Calculated properties

Ta$_{3}$TiRh$_{4}$Cu$_{16}$ [P$\bar{4}$3m, #215], under an applied pressure of 2 GPa
functional: DFT (r2SCAN)
electronic DOS in a window of about ±0.4 eV centered on the Fermi energy: 0.449 states/eV per atom

VAg$_{8}$ [I4/mmm, #139], spin-unpolarized
functional: DFT (PBEsol)
electronic DOS in a window of about ±0.4 eV centered on the Fermi energy: 0.943 states/eV per atom
ΔE with respect to the FM-initialized state: 560.9 meV per V atom

Y5HfN6 [C2/m], at 5 GPa
functional: hybrid DFT (HSE06)
electronic DOS in a window of about ±0.4 eV centered on the Fermi energy: 0.106 states/eV per atom

HfTa$_{2}$VS$_{8}$ [P2/m, #10]
functional: r²SCAN+rVV10
electronic DOS in a window of about ±0.4 eV centered on the Fermi energy: 0.354 states/eV per atom
spin polarisation near the Fermi level: 40.76 %
maximum atom-resolved spin moment: 1.676 μB